{"compound": "Mg3AuAl3Ge2", "space_group": "P-62m, no. 189", "method": "r²SCAN", "formation energy [eV/atom]": -0.31}
{"compound": "Y3RhIr2", "space_group": "Cmmm, no. 65", "method": "r²SCAN", "formation energy [eV/atom]": -0.87}
{"compound": "Gd3BiO4Cl4", "space_group": "Amm2, no. 38", "method": "r²SCAN", "formation energy [eV/atom]": -2.89}
{"compound": "LaGeO3Cl", "space_group": "C2/m, no. 12", "method": "r²SCAN", "formation energy [eV/atom]": -2.60}
{"compound": "In5S5Cl", "space_group": "P2_1/m, no. 11", "method": "r²SCAN", "formation energy [eV/atom]": -0.79}
{"compound": "CsMgPuSe3", "space_group": "Cmcm, no. 63", "method": "r2SCAN+rVV10", "formation energy [eV/atom]": -1.70}
{"compound": "K4Tl3AuO8", "space_group": "C2/m", "method": "r²SCAN", "formation energy [eV/atom]": -1.07}
{"compound": "La3Ag4Si2", "space_group": "C2/m, no. 12", "method": "r²SCAN", "formation energy [eV/atom]": -0.49}
{"compound": "Fr2ScBr5", "space_group": "P4/mmm, no. 123", "method": "r2SCAN+rVV10", "formation energy [eV/atom]": -2.01}
{"compound": "YMg2Rh4Sn", "space_group": "R-3m, no. 166", "method": "r²SCAN", "formation energy [eV/atom]": -0.70}
{"compound": "V3MnIr6", "space_group": "P2_1/m, no. 11", "method": "r²SCAN", "formation energy [eV/atom]": -0.51}
{"compound": "YScBiSe", "space_group": "R3m, no. 160", "method": "r2SCAN+rVV10", "formation energy [eV/atom]": -1.39}